DFT results

| crystal | space group | method | remark | result |
|---|---|---|---|---|
| orthorhombic ScTaN2O | #26 | HLE17 | - | hole mass (harmonic mean over directions) 0.724 m_e |
| orthorhombic barium silver gold telluride (BaAgAuTe2) | #67 | r²SCAN | - | hole mass (harmonic mean over directions) 0.325 m_e |
| monoclinic scandium indium gallium nitride (Sc3In3Ga2N8) | #10 | DFT-LDA | doubtful | hole mass (harmonic mean over directions) 0.466 m_e |
| trigonal barium zinc hydride (Ba2ZnH6) | #164 | revTPSS | - | hole mass (harmonic mean over directions) 0.606 m_e |
| trigonal WMo2S5Se | #156 | r2SCAN+D3(BJ) | - | hole mass (harmonic mean over directions) 0.853 m_e |
| rhombohedral Sn5SSe2Te2 | #160 | HSE | - | hole mass (harmonic mean over directions) 0.148 m_e |
| monoclinic magnesium cadmium zinc oxide (MgCdZnO3) | #11 | DFT-LDA | - | hole mass (harmonic mean over directions) 0.897 m_e |
| cubic MgTiRhAl intermetallic | #216 | DFT-LDA | - | hole mass (harmonic mean over directions) 1.021 m_e; shear modulus (Hill average) 68.26 GPa; Young's modulus (Hill average) 177.8 GPa; elastic constant C11 194.1 GPa; elastic constant C12 127.8 GPa |
| tetragonal beryllium copper bromide (BeCu2Br4) | #121 | r2SCAN+D4 | - | hole mass (harmonic mean over directions) 1.358 m_e |
| trigonal Al6P2As3Sb | #156 | GGA-PBEsol | - | hole mass (harmonic mean over directions) 0.283 m_e; shear modulus (Hill average) 37.63 GPa; Young's modulus (Hill average) 96.17 GPa; elastic constant C11 127.5 GPa; elastic constant C12 49.51 GPa |
| Mg2CdZnSe3S | Cm | r2SCAN+D3(BJ) | - | hole mass (harmonic mean over directions) 0.445 m_e; energy of mixing from Mg2CdZnSe4 and Mg2CdZnS4 in the I-42m structure 3.250 meV/atom |
| tetragonal cesium lithium telluride (CsLiTe) | #129 | DFT-LDA | - | hole mass (harmonic mean over directions) 0.662 m_e; shear modulus (Hill average) 9.84 GPa; Young's modulus (Hill average) 25.45 GPa; elastic constant C11 37.25 GPa; elastic constant C12 9.42 GPa |
| monoclinic CdGe2O2Br2 | #12 | DFT-LDA | - | hole mass (harmonic mean over directions) 1.055 m_e; highest zone-centre vibration of the computed cell 497.4 cm⁻¹ |
| triclinic MgHg3Zn2S2Se4 | #1 | r²SCAN | - | hole mass (harmonic mean over directions) 0.215 m_e; highest zone-centre vibration of the computed cell 332.0 cm⁻¹; energy of mixing from Mg2ZnSSe2 and Hg2ZnSSe2 in the Imm2 structure 2.196 meV/atom |
| rhombohedral Li2NbPO6 | #148 | r²SCAN | - | hole mass (harmonic mean over directions) 2.033 m_e |
| trigonal CaMg2N2O8 | #147 | HSE | doubtful | hole mass (harmonic mean over directions) 3.601 m_e |
| monoclinic Si2Se3S | #5 | GGA-PBEsol | - | hole mass (harmonic mean over directions) 0.889 m_e; shear modulus (Hill average) 16.21 GPa; Young's modulus (Hill average) 39.56 GPa; highest zone-centre vibration of the computed cell 498.4 cm⁻¹; energy of mixing from SiS2 and SiSe2 in the I-42d structure 4.594 meV/atom; Poisson's ratio (Hill average) 0.220 |
| trigonal RbGaPH | #156 | TASK | doubtful | hole mass (harmonic mean over directions) 0.361 m_e |
| Na2TlInBr4 | P2/m | N12 | - | hole mass (harmonic mean over directions) 0.859 m_e; shear modulus (Hill average) 8.01 GPa; Young's modulus (Hill average) 21.01 GPa; Poisson's ratio (Hill average) 0.313; longitudinal speed of sound in a polycrystal 2.546 km/s |
| trigonal Ba2SH2 | #164 | DFT-LDA | - | hole mass (harmonic mean over directions) 0.646 m_e |
| rhombohedral lead mercury telluride (Pb3HgTe4) | #160 | r²SCAN | - | hole mass (harmonic mean over directions) 0.450 m_e |
| monoclinic Co2P2SeS | #4 | HSE | doubtful | hole mass (harmonic mean over directions) 0.321 m_e |
| trigonal cadmium mercury beryllium telluride (Cd3HgBe2Te6) | #156 | r2SCAN+rVV10 | - | hole mass (harmonic mean over directions) 0.238 m_e |
| orthorhombic Pb3Ge2Se2Te3 | #44 | GGA-PBEsol | doubtful: the gap is so narrow that the bands may be inverted | hole mass (harmonic mean over directions) 0.131 m_e |